Fe4Pd3Ni in C2/m was studied in SevenNet-0 (machine-learned potential), where its Voigt–Reuss–Hill shear modulus equals 24.97 GPa, its Young's modulus (Voigt–Reuss–Hill average) equals 68.13 GPa, its Voigt-Reuss-Hill Poisson ratio ν_VRH equals 0.364, its speed of sound (longitudinal, polycrystalline) equals 3.476 km s⁻¹, its transverse sound velocity v_t of the polycrystalline aggregate equals 1.606 km s⁻¹ and its Debye temperature from elastic constants equals 229.7 K.

Within SevenNet-l3i5 (machine-learned potential), Ta4Nb4Cr12Co3Ni in C2/m, no. 12 is found to have a Voigt–Reuss–Hill shear modulus of 62.69 GPa, a Young's modulus (Voigt–Reuss–Hill average) of 171.4 GPa, a Γ-point frequency of the computational cell's topmost phonon branch of 335.3 1/cm, a TaNbCr3Co–TaNbCr3Ni mixing energy (P2/m endmembers as reference) of 0.129 meV atom⁻¹, a Voigt-Reuss-Hill Poisson ratio ν_VRH of 0.367 and a speed of sound (longitudinal, polycrystalline) of 5.486 km s⁻¹.

VNi5 in C2/m, no. 12 was studied in MEAM (force field), where its Voigt–Reuss–Hill shear modulus equals 108.7 GPa, its Young's modulus (Voigt–Reuss–Hill average) equals 274.6 GPa, its Voigt-Reuss-Hill Poisson ratio ν_VRH equals 0.263, its speed of sound (longitudinal, polycrystalline) equals 6.432 km s⁻¹, its transverse sound velocity v_t of the polycrystalline aggregate equals 3.648 km s⁻¹ and its Debye temperature from elastic constants equals 532.5 K.

Within PET-OMat-S (machine-learned potential), Pb5STe4 in R-3m is found to have a Voigt–Reuss–Hill shear modulus of 19.12 GPa, a Young's modulus (Voigt–Reuss–Hill average) of 49.38 GPa, an elastic modulus C11 of 63.84 GPa, an elastic modulus C12 of 23.87 GPa, an elastic modulus C13 of 31.83 GPa and an elastic modulus C33 of 52.59 GPa.

Mo3Ru2Ni in P-6m2, no. 187 was studied in MACE-MPA-0 (machine-learned potential), where its Voigt–Reuss–Hill shear modulus equals 71.65 GPa, its Young's modulus (Voigt–Reuss–Hill average) equals 197.7 GPa, its elastic modulus C11 equals 378.3 GPa, its elastic modulus C12 equals 246.1 GPa, its elastic modulus C13 equals 202.6 GPa and its elastic modulus C33 equals 410.6 GPa.

Ba2GaSnAs in P2_1/m, no. 11 was studied in PET-MAD-S 1.6 (machine-learned potential), where its Voigt–Reuss–Hill shear modulus equals 15.59 GPa, its Young's modulus (Voigt–Reuss–Hill average) equals 39.60 GPa, its Voigt-Reuss-Hill Poisson ratio ν_VRH equals 0.270, its speed of sound (longitudinal, polycrystalline) equals 3.163 km s⁻¹, its transverse sound velocity v_t of the polycrystalline aggregate equals 1.774 km s⁻¹ and its Debye temperature from elastic constants equals 177.9 K.

Hf3ZnO in Cmcm, no. 63 was studied in MACE-MPA-0 (machine-learned potential), where its Voigt–Reuss–Hill shear modulus equals 65.35 GPa, its Young's modulus (Voigt–Reuss–Hill average) equals 172.9 GPa, its Voigt-Reuss-Hill Poisson ratio ν_VRH equals 0.323, its speed of sound (longitudinal, polycrystalline) equals 4.456 km s⁻¹, its transverse sound velocity v_t of the polycrystalline aggregate equals 2.280 km s⁻¹ and its Debye temperature from elastic constants equals 299.9 K.

Within PET-OMAD-S (machine-learned potential), Al2SiTe in I-42d, no. 122 is found to have a Voigt–Reuss–Hill shear modulus of 26.39 GPa, a Young's modulus (Voigt–Reuss–Hill average) of 68.03 GPa, an elastic modulus C11 of 77.37 GPa, an elastic modulus C12 of 42.48 GPa, an elastic modulus C13 of 41.17 GPa and an elastic modulus C33 of 78.72 GPa.

Fe3Co6NiPd5 in Cm, no. 8 was studied in EAM (force field), where its Voigt–Reuss–Hill shear modulus equals 53.90 GPa, its Young's modulus (Voigt–Reuss–Hill average) equals 146.0 GPa, its Γ-point frequency of the computational cell's topmost phonon branch equals 268.8 1/cm, its Voigt-Reuss-Hill Poisson ratio ν_VRH equals 0.355, its speed of sound (longitudinal, polycrystalline) equals 4.957 km s⁻¹ and its transverse sound velocity v_t of the polycrystalline aggregate equals 2.353 km s⁻¹.

Within PET-OMat-S (machine-learned potential), Ni3Co2Pt in Pm, no. 6 is found to have a Voigt–Reuss–Hill shear modulus of 91.63 GPa, a Young's modulus (Voigt–Reuss–Hill average) of 236.7 GPa, a Γ-point frequency of the computational cell's topmost phonon branch of 268.8 1/cm, a NiPt–NiCo mixing energy (P2/m endmembers as reference) of 3.758 meV atom⁻¹, a Voigt-Reuss-Hill Poisson ratio ν_VRH of 0.291 and a speed of sound (longitudinal, polycrystalline) of 5.199 km s⁻¹.

wolframite-type GaTaO4 in P2/c was studied in MACE-MPA-0 (machine-learned potential), where its Voigt–Reuss–Hill shear modulus equals 81.20 GPa, its Young's modulus (Voigt–Reuss–Hill average) equals 212.6 GPa and its Voigt-Reuss-Hill Poisson ratio ν_VRH equals 0.309.

Ni7PdSe8 in P-3m1, no. 164 was studied in SevenNet-l3i5 (machine-learned potential), where its Voigt–Reuss–Hill shear modulus equals 18.21 GPa, its Young's modulus (Voigt–Reuss–Hill average) equals 52.26 GPa, its Γ-point frequency of the computational cell's topmost phonon branch equals 256.2 1/cm, its PdSe–NiSe mixing energy (P63/mmc endmembers as reference) equals 10.05 meV atom⁻¹, its Voigt-Reuss-Hill Poisson ratio ν_VRH equals 0.435 and its speed of sound (longitudinal, polycrystalline) equals 4.581 km s⁻¹.

Within PET-OMat-S (machine-learned potential), In5GeSe2S2 in C2/m, no. 12 is found to have a Voigt–Reuss–Hill shear modulus of 21.12 GPa, a Young's modulus (Voigt–Reuss–Hill average) of 53.87 GPa, a Γ-point frequency of the computational cell's topmost phonon branch of 187.0 1/cm, a Voigt-Reuss-Hill Poisson ratio ν_VRH of 0.275, a speed of sound (longitudinal, polycrystalline) of 3.387 km s⁻¹ and a transverse sound velocity v_t of the polycrystalline aggregate of 1.887 km s⁻¹.

MgHfN2 in R-3m, no. 166 was studied in PET-OMat-S (machine-learned potential), where its Voigt–Reuss–Hill shear modulus equals 127.9 GPa, its Young's modulus (Voigt–Reuss–Hill average) equals 310.0 GPa, its Voigt-Reuss-Hill Poisson ratio ν_VRH equals 0.211, its speed of sound (longitudinal, polycrystalline) equals 6.435 km s⁻¹, its transverse sound velocity v_t of the polycrystalline aggregate equals 3.893 km s⁻¹ and its Debye temperature from elastic constants equals 570.0 K.

Pd2Ga2Al in P-3m1 was studied in PET-OMat-S (machine-learned potential), where its Voigt–Reuss–Hill shear modulus equals 37.91 GPa, its Young's modulus (Voigt–Reuss–Hill average) equals 101.8 GPa, its elastic modulus C11 equals 154.9 GPa, its elastic modulus C12 equals 78.11 GPa, its elastic modulus C13 equals 76.72 GPa and its elastic modulus C33 equals 208.3 GPa.

Within r2SCAN, ordered Hg0.25Zn0.75S in Amm2, no. 38 is found to have a Voigt–Reuss–Hill shear modulus of 27.61 GPa, a Young's modulus (Voigt–Reuss–Hill average) of 73.51 GPa, a Voigt-Reuss-Hill Poisson ratio ν_VRH of 0.331, a speed of sound (longitudinal, polycrystalline) of 4.592 km s⁻¹, a transverse sound velocity v_t of the polycrystalline aggregate of 2.308 km s⁻¹ and a Debye temperature from elastic constants of 279.2 K.